Computed values

Calculations on gaseous guan (name: the neutral radical of the N,N'-diisopropyl-2-dimethylamidoguanidinato ligand) with ωB97X-D3(BJ) yield a shortest bond distance r(C–H) of 1.097 Å, a longest C–H bond length of 1.106 Å, a r<sub>min</sub>(C–C bond) of 1.528 Å, a maximum C-C bond length of 1.533 Å, a shortest bond distance r(C–N) of 1.323 Å and a longest C–N bond length of 1.460 Å.
Calculations on an Al–Al defect pair (Al<sub>Si</sub>–Al<sub>Si</sub>) in alpha-quartz SiO<sub>2</sub> (P3<sub>2</sub>21) (charge -1, spin 1/2, about C1 symmetry, nucleus: Si with 4 O at 1.58 to 1.62 Å, 3.47 Å from the atom with the most spin) with DD-PBE0 on HSE06 geometries (remark: the isotropic part lacks core polarization) yield a ²⁹Si isotropic hyperfine coupling constant of 0.54 MHz and a ²⁹Si dipolar hyperfine coupling T (A∥ = a<sub>iso</sub> + 2T) of -0.34 MHz.
Calculations on an N atom (bonded to 2 C, and to Zn of the surface) of intact adsorbed pyridine on bare, unpassivated amorphous InGaZnO<sub>4</sub> (0.86 nm⁻² coverage) with r²SCAN on r²SCAN+rVV10 geometries (remark: one small patch, and a learned potential made the glass) yield a ground-state Bader charge of N of -1.35 e, a N Bader charge (core-hole state, incl. hole charge) of -1.22 e and a number of electrons gained by the adsorbate on core-hole formation from Bader analysis, which overestimates the charge transfer of 0.19.
Calculations on an O atom (bonded to 3 In and 1 Ga; 3.02 Å from the defect) at an O vacancy holding one H (charge +1; as H on metal; the missing O was bonded to 3 In and 1 Ga; nearest metals In at 2.1 Å, In at 2.4 Å, In at 2.5 Å, Ga at 3.2 Å and Ga at 3.4 Å) in In-Ga-O in the amorphous phase (In:Ga at. ratio 3:1) with HSE06 on r²SCAN geometries (remark: such values missed their lab check; a learned potential made the glass; includes a lasting rearrangement of the glass) yield a ¹⁷O quadrupole coupling constant (C_Q) of -2.98 MHz.
Calculations on one V atom on unsupported monolayer 1H-MoS<sub>2</sub> with a 21.8° tilt boundary of pentagon-heptagon pairs, S-S bonded with HSE06+rVV10 on r²SCAN+rVV10 geometries (remark: not checked against measurements; leaving the opening costs more) yield a barrier to cross the sheet from its most stable binding site of 2.02 eV.
With hybrid DFT (HSE06), we obtain for a F–O defect pair (F<sub>N</sub>–O<sub>N</sub>) in wurtzite GaN (most stable geometry for each charge state) (remark: the pair may not be bound; not checked against measurements) a formation energy relative to the unstrained crystal at -1.5% hydrostatic volume strain, charge +3, Fermi energy at the valence band edge of 165 meV, a formation energy relative to the unstrained crystal at +1.5% hydrostatic volume strain, charge +3, Fermi energy at the valence band edge of -165 meV, a change in defect formation energy at -2% biaxial strain in the (001) plane for charge state +3, with the Fermi level at the VBM of 530 meV, a change in defect formation energy at +2% biaxial strain in the (001) plane for charge state +3, with the Fermi level at the VBM of -150 meV, a change in defect formation energy at -1% strain under uniaxial stress along [100] for charge state +3, most favorable orientation, Fermi level at the VBM of 198 meV and a change in defect formation energy at +1% strain under uniaxial stress along [100] for charge state +3, most favorable orientation, Fermi level at the VBM of 11 meV.
With a collision-limit estimate on ωB97M(2)//PBE0-D3(BJ) with Lindemann falloff, we obtain for the gas-phase reaction CH3CH(CH3)CH2CH(CH3)CH3 → CH3CH(CH3)CH2CHCH3 + CH3 (remark: not checked against measurements) a log10(k<sub>max</sub> / s⁻¹) at 300 °C in 100 Pa N<sub>2</sub>, with k<sub>max</sub> an upper bound on the rate constant of -13.8.
With LDA on r²SCAN geometries, we obtain for glide on (111) with slip vector 1/6[11-2] in AlSb (F-43m) (slip between the narrowly spaced planes (glide set), 10×10²⁰ valence-band holes per cubic centimetre) (remark: not checked against measurements) an unstable SFE with out-of-plane relaxation only of 853 mJ/m² and a generalized stacking fault energy (GSFE) at the end of the slip path, relaxed only normal to the fault plane of 18.1 mJ/m².